First-principles data

Si vacancy with added 2 H near the interface of SiO2 on Si(001) (model 3), in the silicon, 3.4 Å away from interface 1 / HSE06 (remark: one site in one model) / total spin moment in charge state +2: 0.00 Bohr magnetons
O vacancy near where SiO<sub>2</sub> meets the (11-20) face of 4H-SiC, a-SiO<sub>2</sub> side, 3.0 Å from interface 2, site with 2 Si nearest neighbors / HSE06 (remark: one site in one model) / total spin moment in charge state +2: 0.00 Bohr magnetons / R<sub>min</sub>(Si-Si) across the vacancy (charge +2): 4.98 angstrom
O vacancy with 2 N in place of 2 O beside it near the interface of amorphous Al2O3 on bixbyite In2O3(001), distance from interface 1 into the amorphous Al<sub>2</sub>O<sub>3</sub>: 0.1 Å / HSE06 (remark: one site in one model) / total spin moment in charge state +3: 1 Bohr magnetons / Hirshfeld spin on the main spin-bearing atom, N, q = +3: 0.57 Bohr magnetons
O vacancy near the amorphous HfO<sub>2</sub>/amorphous Al<sub>2</sub>O<sub>3</sub> interface, mixed Al/Hf coordination (1 Al, 2 Hf), 1.7 Å inside a-HfO<sub>2</sub> from interface 2 / HSE06 (remark: one site in one model) / total spin moment in charge state 0: 0.00 Bohr magnetons / shortest Al-Hf internuclear distance across the vacancy with the defect in charge state 0: 3.03 angstrom
O vacancy with 2 N in place of 2 O beside it near the interface of amorphous HfO<sub>2</sub> on amorphous In<sub>2</sub>O<sub>3</sub>, distance from interface 1 into the amorphous HfO<sub>2</sub>: 5.4 Å / HSE06 (remark: one site in one model) / total spin moment in charge state 0: 0.00 Bohr magnetons
Ge3≡Ge• dangling bond near the GeO<sub>2</sub>/Ge(001) interface, in the germanium, 1.5 Å away from interface 2 / HSE06 (remark: one site in one model) / total spin moment in charge state 0: 1 Bohr magnetons / Ge–Ge bond length, the shortest bond of the Ge atom, in charge state 0: 2.422 angstrom / partial charge of the germanium atom from intrinsic atomic orbitals, charge state 0: -0.05 e / Hirshfeld spin on the main spin-bearing atom, Ge, q = 0: 0.55 Bohr magnetons
oxygen vacancy with incorporated nitrogen near the interface between amorphous HfO<sub>2</sub> and the amorphous InGa<sub>3</sub>Zn<sub>2</sub>O<sub>8</sub> beneath it, distance from interface 1 into the amorphous HfO<sub>2</sub>: 5.8 Å / HSE06 (remark: one site in one model) / total spin moment in charge state +4: 1 Bohr magnetons / length of the shortest bond formed by the N atom, with O, charge state +4: 1.285 angstrom / partial charge of the nitrogen atom from intrinsic atomic orbitals, charge state +4: 0.10 e / Hirshfeld spin on the main spin-bearing atom, N, q = +4: 0.49 Bohr magnetons
interstitial H near the interface of orthorhombic Hf0.5Zr0.5O2(100) on amorphous SiO2, 4.1 Å into the orthorhombic Hf0.5Zr0.5O2 from interface 1, bonded to 1 O at charge +1, bonded to 1 Hf + 1 Zr at charge -1 / HSE06 (remark: one site in one model) / total spin moment in charge state +1: 0.00 Bohr magnetons / length of the shortest bond formed by the H atom, with O, charge state +1: 0.964 angstrom / partial charge of the hydrogen atom from intrinsic atomic orbitals, charge state +1: 0.35 e
Te-substitutional C in freestanding ML GaTe / HSE06 (remark: such sites, shapes and spins missed their lab check) / spin magnetic moment per supercell, charge state -1: 1 Bohr magnetons / shortest C–Ga bond length, charge state -1: 1.98 angstrom / q<sub>Bader</sub>(C), charge state -1: -1.24 e / spin magnetic moment per supercell, charge state -2: 0.0 Bohr magnetons / shortest C–Ga bond length, charge state -2: 1.93 angstrom / q<sub>Bader</sub>(C), charge state -2: -1.44 e
an O vacancy near the interface of amorphous HfO2 on monolayer MoS2, 1.1 Å into the amorphous HfO2 from interface 1, at a site bonded to 2 Hf / HSE06+D3(BJ) (remark: one site in one model; the defect moves or rebonds away from this site) / total spin moment in charge state 0: 0.00 Bohr magnetons / R<sub>min</sub>(Hf-Hf) across the vacancy (charge 0): 3.28 angstrom
Hf substituting for S in free-standing monolayer 2H-MoS<sub>2</sub> / HSE06 (remark: such sites, shapes and spins missed their lab check) / spin magnetic moment per supercell, charge state +1: 1 Bohr magnetons / shortest Hf–S bond length, charge state +1: 2.61 angstrom / q<sub>Bader</sub>(Hf), charge state +1: 1.50 e / spin magnetic moment per supercell, charge state 0: 0.0 Bohr magnetons / shortest Hf–Mo bond length, charge state 0: 2.69 angstrom / q<sub>Bader</sub>(Hf), charge state 0: 1.44 e
Ti on W's site beside a vacancy of Se in free-standing monolayer 2H-WSe2 / HSE06 (remark: the spin is unsure; such sites, shapes and spins missed their lab check) / spin magnetic moment per supercell, charge state +1: 1 Bohr magnetons / spin magnetic moment per supercell, charge state 0: 2 Bohr magnetons
N on Si's site with added H near the interface of HfO2/SiO2 on Si0.75Ge0.25(001) strained to Si, 2.7 Å into the Si0.75Ge0.25 from interface 1, the upper (001) face of Si0.75Ge0.25 against SiO2 / HSE06 (remark: one site in one model) / total spin moment in charge state 0: 0.00 Bohr magnetons
O vacancy near the amorphous HfO<sub>2</sub>/amorphous InGaZnO<sub>4</sub> interface, interface 1, depth 0.8 Å into a-HfO<sub>2</sub>, CN(Ga) = 1, CN(Hf) = 2, CN(Zn) = 1 / HSE06 (remark: one site in one model) / total spin moment in charge state +2: 0.00 Bohr magnetons / shortest Ga-Zn internuclear distance across the vacancy with the defect in charge state +2: 3.36 angstrom
O on an outer site of S in free-standing monolayer TiS3 / HSE06 (remark: such sites, shapes and spins missed their lab check) / spin magnetic moment per supercell, charge state 0: 0.0 Bohr magnetons / shortest O–S bond length, charge state 0: 1.67 angstrom / q<sub>Bader</sub>(O), charge state 0: -1.13 e / spin magnetic moment per supercell, charge state -2: 0.0 Bohr magnetons / shortest O–Ti bond length, charge state -2: 1.86 angstrom / q<sub>Bader</sub>(O), charge state -2: -1.08 e
N vacancy near the Si<sub>3</sub>N<sub>4</sub>/polar-Al<sub>0.25</sub>Ga<sub>0.75</sub>N interfaces, a-Si<sub>3</sub>N<sub>4</sub>/Al<sub>0.25</sub>Ga<sub>0.75</sub>N(000-1) N-face, interface 2, 4.0 Å into the a-Si<sub>3</sub>N<sub>4</sub>, site bonded to 3 Si / HSE06 (remark: one site in one model) / total spin moment in charge state +3: 0.00 Bohr magnetons / R<sub>min</sub>(Si-Si) across the vacancy (charge +3): 2.96 angstrom
N-site Au substitutional in a freestanding hexagonal BN sheet / HSE06 (remark: such sites, shapes and spins missed their lab check) / spin magnetic moment per supercell, charge state +2: 0.0 Bohr magnetons / shortest Au–B bond length, charge state +2: 2.15 angstrom / q<sub>Bader</sub>(Au), charge state +2: -0.31 e / spin magnetic moment per supercell, charge state +1: 1 Bohr magnetons / shortest Au–B bond length, charge state +1: 2.15 angstrom / q<sub>Bader</sub>(Au), charge state +1: -0.61 e
oxygen vacancy with incorporated hydrogen near the interface between amorphous SiO<sub>2</sub> and the amorphous InGaZnO<sub>4</sub> beneath it, distance from interface 1 into the amorphous SiO<sub>2</sub>: 5.6 Å / HSE06 (remark: one site in one model; the passivant doesn't stay bonded at the defect; its depth differs with its charge) / total spin moment in charge state +3: 0.00 Bohr magnetons / length of the shortest bond formed by the H atom, with O, charge state +3: 0.990 angstrom / partial charge of the hydrogen atom from intrinsic atomic orbitals, charge state +3: 0.41 e
V_O with 2 added F near the a-Al<sub>2</sub>O<sub>3</sub>/a-InGaZn<sub>4</sub>O<sub>7</sub> interface, distance from interface 1 into the amorphous Al<sub>2</sub>O<sub>3</sub>: 1.9 Å / HSE06 (remark: one site in one model) / total spin moment in charge state 0: 0.00 Bohr magnetons
Y on Se's site in free-standing monolayer 2H-MoSe2 / HSE06 (remark: such sites, shapes and spins missed their lab check) / spin magnetic moment per supercell, charge state +1: 2 Bohr magnetons / shortest Y–Mo bond length, charge state +1: 2.97 angstrom / q<sub>Bader</sub>(Y), charge state +1: 1.66 e / spin magnetic moment per supercell, charge state 0: 1 Bohr magnetons / shortest Y–Mo bond length, charge state 0: 2.85 angstrom / q<sub>Bader</sub>(Y), charge state 0: 1.58 e
V_O with 2 added F near the a-Al<sub>2</sub>O<sub>3</sub>/a-InGaZnO<sub>4</sub> interface, distance from interface 2 into the amorphous InGaZnO<sub>4</sub>: 0.7 Å / HSE06 (remark: one site in one model) / total spin moment in charge state +1: 1 Bohr magnetons / Hirshfeld spin on the main spin-bearing atom, O, q = +1: 0.51 Bohr magnetons
oxygen vacancy (V_O) in the vicinity of the Al<sub>2</sub>O<sub>3</sub>/GaN(0001) interface, a-Al<sub>2</sub>O<sub>3</sub>/GaN(0001) Ga-face, interface 1, 3.6 Å into the a-Al<sub>2</sub>O<sub>3</sub>, site bonded to 3 Al / HSE06 (remark: one site in one model) / total spin moment in charge state 0: 0.00 Bohr magnetons / R<sub>min</sub>(Al-Al) across the vacancy (charge 0): 2.92 angstrom
O vacancy near the SiO<sub>2</sub>/polar-GaN interfaces, a-SiO<sub>2</sub>/GaN(000-1) N-face, interface 2, 1.4 Å into the a-SiO<sub>2</sub>, site bonded to 2 Si / HSE06 (remark: one site in one model) / total spin moment in charge state +1: 1 Bohr magnetons / R<sub>min</sub>(Si-Si) across the vacancy (charge +1): 3.59 angstrom / Hirshfeld spin on the main spin-bearing atom, Si, q = +1: 0.47 Bohr magnetons
Rh substituting for Mo in free-standing monolayer 2H-MoTe<sub>2</sub> / HSE06 (remark: the spin is unsure; may be a broken-symmetry spin state; such sites, shapes and spins missed their lab check) / spin magnetic moment per supercell, charge state +1: 0.0 Bohr magnetons / spin magnetic moment per supercell, charge state 0: 1 Bohr magnetons / spin magnetic moment per supercell, charge state -1: 0.0 Bohr magnetons
an O vacancy with added Cl near the interface of amorphous HfO2 on amorphous In3GaZn2O8, 0.1 Å into the amorphous HfO2 from interface 1 / HSE06 (remark: one site in one model) / total spin moment in charge state +1: 0.00 Bohr magnetons / length of the shortest bond formed by the Cl atom, with Zn, charge state +1: 2.339 angstrom / partial charge of the chlorine atom from intrinsic atomic orbitals, charge state +1: -0.34 e
interstitial hydrogen near the interface between amorphous HfO<sub>2</sub> and the underlying amorphous SiO<sub>2</sub>, distance to interface 2 = 0.5 Å, in a-SiO<sub>2</sub>, CN(O) = 1 at q = +1, CN(Si) = 1 at q = -1 / HSE06 (remark: one site in one model) / total spin moment in charge state -1: 0.00 Bohr magnetons / length of the shortest bond formed by the H atom, with Si, charge state -1: 1.447 angstrom / partial charge of the hydrogen atom from intrinsic atomic orbitals, charge state -1: -0.17 e
interstitial H near the Si<sub>0.5</sub>Ge<sub>0.5</sub>/Si(001) heterointerface, Si<sub>0.5</sub>Ge<sub>0.5</sub> coherent with the Si substrate, 4.2 Å into the Si<sub>0.5</sub>Ge<sub>0.5</sub> from interface 1, 2 Si neighbours at charge +1, 1 Si at charge -1 / HSE06 (remark: one site in one model) / total spin moment in charge state 0: 1 Bohr magnetons / length of the shortest bond formed by the H atom, with Si, charge state 0: 1.633 angstrom / partial charge of the hydrogen atom from intrinsic atomic orbitals, charge state 0: -0.11 e / Hirshfeld spin on the main spin-bearing atom, Si, q = 0: 0.19 Bohr magnetons
Sb_Ge point defect in unsupported puckered 2D GeS / HSE06 (remark: such sites, shapes and spins missed their lab check) / spin magnetic moment per supercell, charge state -1: 0.0 Bohr magnetons / shortest Sb–S bond length, charge state -1: 2.48 angstrom / q<sub>Bader</sub>(Sb), charge state -1: 0.69 e / spin magnetic moment per supercell, charge state -2: 1 Bohr magnetons / shortest Sb–S bond length, charge state -2: 2.50 angstrom / q<sub>Bader</sub>(Sb), charge state -2: 0.35 e
a Si dangling bond (backed by two O and one Ge) with added OH near the interface of SiO2 on Ge(001), 1.1 Å into the amorphous SiO2 from interface 2 / HSE06 (remark: one site in one model) / total spin moment in charge state 0: 0.00 Bohr magnetons
substitutional defect Al_Sn in an unsupported 1T-SnSe<sub>2</sub> sheet one monolayer thick / HSE06 (remark: such sites, shapes and spins missed their lab check) / spin magnetic moment per supercell, charge state +2: 1 Bohr magnetons / shortest Al–Se bond length, charge state +2: 2.37 angstrom / q<sub>Bader</sub>(Al), charge state +2: 2.21 e / spin magnetic moment per supercell, charge state +1: 0.0 Bohr magnetons / shortest Al–Se bond length, charge state +1: 2.52 angstrom / q<sub>Bader</sub>(Al), charge state +1: 2.23 e
substitutional defect S_Se in an unsupported 1T-ZrSe<sub>2</sub> sheet one monolayer thick / HSE06 (remark: such sites, shapes and spins missed their lab check) / spin magnetic moment per supercell, charge state +2: 0.0 Bohr magnetons / shortest S–Zr bond length, charge state +2: 2.55 angstrom / q<sub>Bader</sub>(S), charge state +2: -1.14 e / spin magnetic moment per supercell, charge state 0: 0.0 Bohr magnetons / shortest S–Zr bond length, charge state 0: 2.56 angstrom / q<sub>Bader</sub>(S), charge state 0: -1.14 e
Ga dangling bond (backed by three N) with added Cl near the interface of Al2SiO5 on GaN(0001), 0.8 Å from the Al<sub>2</sub>SiO<sub>5</sub>/Ga-face GaN(0001) interface (interface 1), on the GaN side / HSE06 (remark: one site in one model) / total spin moment in charge state +1: 1 Bohr magnetons / length of the shortest bond formed by the Cl atom, with Ga, charge state +1: 2.277 angstrom / partial charge of the chlorine atom from intrinsic atomic orbitals, charge state +1: -0.01 e / Hirshfeld spin on the main spin-bearing atom, O, q = +1: 0.62 Bohr magnetons